r²SCAN gives La3LuO6 (R3) a net magnetic moment of 0.00 μB/atom.

r²SCAN predicts that 6H-silicon carbide (P6₃mc) has a net magnetic moment of 0.00 μB/atom.

r²SCAN predicts that N₃VW (Fddd) (remark: the magnetic order is undecided) has a net magnetic moment of 0.03 μB/atom.

r2SCAN+rVV10 predicts that PdScTe3 (R-3m) has a net magnetic moment of 0.00 μB/atom.